formula	case	method	remark	Et − Ev (0/-2), 4H-SiC [eV]
O_i near SiO2 on polar-face 4H-SiC (model 3)	4.6 Å into 4H-SiC from interface 1, Si face (0001) of 4H-SiC against SiO2, bonded to 1 C + 1 Si at charge 0 and to 3 Si at charge -2	TASK	one site in one model; the same calculation in HSE06 missed its lab check	2.49